Simulation summary

an isolated pair of neutral Mg and V atoms, lowest electronic state found, spin-unrestricted | scalar-relativistic r²SCAN | expectation value of S² (1.6 Å apart) 8.99 | expectation value of S² (1.8 Å apart) 9.04 | expectation value of S² (2 Å apart) 9.06 | expectation value of S² (2.2 Å apart) 8.76 | expectation value of S² (2.4 Å apart) 8.77 | expectation value of S² (2.6 Å apart) 8.77
acid dissociation [Ti(C$_{6}$H$_{4}$O$_{2}$)(OH)$_{2}$(H$_{2}$O)$_{2}$] ⇌ [Ti(C$_{6}$H$_{4}$O$_{2}$)(OH)$_{3}$(H$_{2}$O)]⁻ + H⁺ in water, ligand, in any protonation state: catecholate | r²SCAN-D4/SMD//B3LYP-D4 with 12 explicit outer waters (remark: the same calculation in ωB97M-V/SMD missed its lab check; the method's mean absolute error on like measurements is 2.6 log units) | pKa at 25 °C 0.4
Br atom transfer from adsorbed Al(CH$_{3}$)$_{2}$Br to the Al-terminated Al$_{3}$Ti(110) surface, leaving Al(CH$_{3}$)$_{2}$* | harmonic transition-state theory on r²SCAN+rVV10//rev-vdW-DF2 (remark: the same calculation in rev-vdW-DF2 missed its lab check on barriers; only an estimate, as no saddle converged) | log10 of the backward rate constant in s⁻¹ (300 °C, per site at unit coverages) 11.9 | log10 of the reaction probability per collision from the gas (300 °C) 0.0
ferroelectric LiTaO$_{3}$, ruthenium replacing tantalum (RuTa) | r2SCAN meta-GGA | distance from the Ru atom to its nearest neighbour, O (charge 0) 1.90 Å | displacement of the Ru atom from the lattice site (charge 0) 0.04 Å | distance from the Ru atom to its nearest neighbour, O (charge -1) 1.92 Å | displacement of the Ru atom from the lattice site (charge -1) 0.08 Å | distance from the Ru atom to its nearest neighbour, O (charge -2) 2.01 Å | displacement of the Ru atom from the lattice site (charge -2) 0.09 Å
the reaction CH3C(O)2CHC(CH3)O* → CH3C(O)2CHC(CH2)O* + H* on Ru(10-15) | optB88-vdW//rev-vdW-DF2 (remark: the same calculation in rev-vdW-DF2 missed its lab check) | activation barrier from the adsorbed reactant 0.30 eV
low-density amorphous InGaZnO$_{4}$ (5.53 g/cm³), O atom (bonded to 1 In, 1 Ga and 2 Zn; 3.74 Å from the defect) at interstitial H (charge -1; as H on metal; nearest metals Zn at 1.7 Å, Ga at 1.8 Å, Zn at 2.2 Å, Ga at 2.9 Å and Ga at 3.1 Å) | HSE06 on r²SCAN geometries (remark: such values missed their lab check; a learned potential made the glass; usually not the lowest form at this charge) | quadrupole coupling C_Q of ¹⁷O 2.42 MHz
hydroxylated α-Al$_{2}$O$_{3}$(0001) with 15.3 bridging OH/nm², reaction O-H* + Mo(NtBu)2(NMe2)2 → O-Mo(NtBu)2(NMe2)* + HNMe2 (first ligand exchange), 1.37 nm² slab cell | transition-state theory on HSE06-D3(BJ)//r²SCAN+rVV10 (remark: r2SCAN+rVV10 missed its lab check on barriers) | log10 of the rate constant of crossing the barrier in s⁻¹ (from the adsorbed state, 100 °C) 1.7 | log10 of the rate constant of crossing the barrier in s⁻¹ (from the adsorbed state, 200 °C) 3.8 | log10 of the rate constant of crossing the barrier in s⁻¹ (from the adsorbed state, 300 °C) 5.1 | log10 of the rate constant of crossing the barrier in s⁻¹ (from the adsorbed state, 400 °C) 6.0
clean Ge(001)-2×1, with its top layer of Si, reaction SiH3CH3(g) → SiH2CH3* + H* (dissociative adsorption) at the two atoms of one dimer (bare Si and bare Si), 2.56 nm² cell | rev-vdW-DF2//r²SCAN+rVV10 (remark: r2SCAN+rVV10 missed its lab check on barriers) | activation barrier (from the adsorbed state) 0.36 eV | transition-state energy (relative to the separated reactants) -0.15 eV | reverse barrier 1.88 eV | overall barrier (largest rise from any state to a later one) 0.36 eV
Pca2_1 ZrO$_{2}$ (101) slab in vacuum (12 cation layers), 3 adsorbed H$_{2}$O per face in a 37 Å² cell, negative face given 1 H⁺ taken from the positive face, polar direction c | r²SCAN+rVV10 (remark: not checked against measurements) | mean bond length in cation layer 1 (counted from the polarization's positive face) 2.113 Å | mean bond length in cation layer 2 (counted from the polarization's positive face) 2.177 Å | mean bond length in cation layer 3 (counted from the polarization's positive face) 2.148 Å | mean bond length in cation layer 4 (counted from the polarization's positive face) 2.150 Å | mean bond length in cation layer 5 (counted from the polarization's positive face) 2.149 Å | mean bond length in cation layer 6 (counted from the polarization's positive face) 2.148 Å
amorphous indium gallium oxide with an atomic In:Ga ratio of 1:2, O atom (neighbours Ga at 1.80 Å (which has 4 O), Ga at 1.82 Å (3 O); 2.83 Å from the defect) at an O vacancy (charge +1; the missing O was bonded to 2 In and 2 Ga; nearest metals Ga at 1.7 Å, In at 2.0 Å, In at 2.4 Å, Ga at 2.5 Å and Ga at 3.4 Å) | r2SCAN meta-GGA (remark: not checked against measurements; a learned potential made the glass; this form is never the stable one in HSE06) | isotropic ¹⁷O hyperfine coupling -19.7 MHz | principal ¹⁷O hyperfine value (smallest in size) -4.7 MHz | principal ¹⁷O hyperfine value (middle in size) -5.1 MHz | principal ¹⁷O hyperfine value (largest in size) -49.5 MHz
the gas-phase dissociation Me2SO2⁺ → CH3SO2⁺ + CH3, parent molecule: dimethyl sulfone | ωB97M-V//ωB97X-D3(BJ) (remark: not checked against measurements) | dissociation energy at 0 K 1.26 eV
amorphous In-Ga-Zn-O (In:Ga:Zn = 10:1:1), O atom (neighbours In at 2.05 Å (which has 5 O), In at 2.17 Å (5 O), In at 2.18 Å (6 O), In at 2.26 Å (6 O); 3.9 Å from the defect) at interstitial H (charge -1; as H on metal; nearest metals In at 1.8 Å, In at 1.9 Å, Ga at 3.1 Å, Ga at 3.3 Å and In at 3.3 Å) | r2SCAN meta-GGA (remark: such values missed their lab check; a learned potential made the glass; usually not the lowest form at this charge; includes a lasting rearrangement of the glass; the sign means little, as η is near 1) | quadrupole coupling C_Q of ¹⁷O -1.90 MHz | field-gradient asymmetry η 0.76
reaction 1/2 [Cu(Me-amd)]2(g) → Cu(s) + CH3CHNCH3(g) + HCN(g) + 1/2 H2(g), Me-amd: N,N'-dimethylacetamidinate | rev-vdW-DF2 (remark: this method missed its lab check, putting depositions too far uphill) | electronic reaction energy 1.43 eV | reaction free energy with each gas at 1 bar (200 °C) -0.33 eV | reaction free energy with each gas at 1 bar (300 °C) -0.64 eV | reaction free energy with each gas at 1 bar (400 °C) -0.95 eV
4H-SiC (P63mc), Ge on Si's site next to a vacancy of C, 4H polytype, charge -1, spin 1/2, on the hexagonal site of C and the hexagonal site of Si, about C1 symmetry, nucleus: Si with 4 C at 1.88 to 1.90 Å, 3.09 Å from the atom with the most spin | PBEsol on HSE06 geometries | net spin on the atom (in its Voronoi cell) 0.025 electrons
aqueous Si-O scission with HF as the etching species (Si(OH)$_{3}$-OSiH$_{3}$ cluster for SiO$_{2}$), no further explicit waters, etchant at 1 mol/L, associative path | LC-ωPBE-D3(BJ)/SMD//B3LYP-D4 (remark: this method missed its lab check) | Gibbs energy of the reactant complex relative to the separated reactants (25 °C) 8.2 kJ/mol | Gibbs energy of the first transition state relative to the separated reactants (Si-F forms and H transfer, 25 °C) 97.9 kJ/mol | Gibbs energy of the intermediate relative to the separated reactants (adduct, 25 °C) 9.3 kJ/mol | Gibbs energy of the second transition state relative to the separated reactants (Si-O breaks and H transfer, 25 °C) 93.2 kJ/mol | Gibbs energy of the product complex relative to the separated reactants (25 °C) -2.4 kJ/mol
Mg-doped rutile TiO$_{2}$ with 1 Mg replacing Ti and 1 O vacancy per 8 formula units, (110) layer lattice-matched by strain to RuO$_{2}$, lowest in energy of the arrangements tried, space group P1, parent rutile cell axes with a ≤ b | DFT-LDA (remark: not checked against measurements; for one orientation of the dopants; the cell is polar, so this may be a frozen ferroelectric's response; undoped rutile TiO2 comes out much too soft; includes local shifts around the defects) | ionic polarization from formal charges 21.1 μC/cm²